Computed values

Formula	Case	Theory	Remark	Core-level Co 2p3/2 binding-energy shift (relative to the substrate's own line) [eV]
clean Co(0001)	surface Co atom (bonded to H and 9 Co, and to P of the adsorbate; 0.1 Å above the adsorbate-free surface's top heavy atom) beside intact adsorbed PH3, coverage 1.19 per nm²	PBEsol ΔSCF on r2SCAN+rVV10 geometries	its lab check passed, but had no case like this; at best metastable, as a reacted form is lower; about the mean of a spin-split line	0.00